First-principles data

Task: estimate the r2SCAN+rVV10 result for RuAl(110) slab, initially bare, with I surface coverage of 8.0 atoms per square nanometre (1.00 nm² supercell) (remark: from a provisional projection; r2SCAN+rVV10's magnetism here may be an artefact).
Answer: mean I-Ru ICOHP (added I bonded to 1 Al and 2 Ru) -1.60 eV, mean I-Ru bond order ICOBI (added I bonded to 1 Al and 2 Ru) 0.33, mean I-Al ICOHP (added I bonded to 1 Al and 2 Ru) -3.38 eV and mean I-Al bond order ICOBI (added I bonded to 1 Al and 2 Ru) 0.47